Calculated properties

LaPdSn (P-62m) by PBEsol+DMFT at 600 K with a fixed double counting -> magnetic ions' share of the states at the poorer edge of the gap by DMFT, taken as 0 if there is no gap or a wide band sets it 0.00 %
Tm5ZrMnCo9Si2 (R3m) by PBEsol+DMFT at 600 K with a fixed double counting (remark: 4f levels left out) -> magnetic ions' share of the states at the poorer edge of the gap by DMFT, taken as 0 if there is no gap or a wide band sets it 0.00 %